VO₂ (space group #5); r2SCAN+U; average linear thermal expansion coefficient at 300 K from r2SCAN+U in the full quasi-harmonic approximation: 1.3 ppm/°C; degree of cancellation of the positive thermal expansivity contribution by negative-γ phonon modes at T = 300 K (Hubbard-corrected r2SCAN): 50 % [experiment: VO2 (monoclinic, low-temperature, P21/c): linear thermal expansion coefficient 6.4 10⁻⁶/K (290 to 335 K, average over directions)]
Cr₄SiSe₈ (space group #216); r2SCAN+U; average linear thermal expansion coefficient at 300 K from r2SCAN+U in the full quasi-harmonic approximation: 11.7 ppm/°C; degree of cancellation of the positive thermal expansivity contribution by negative-γ phonon modes at T = 300 K (Hubbard-corrected r2SCAN): 0.00 %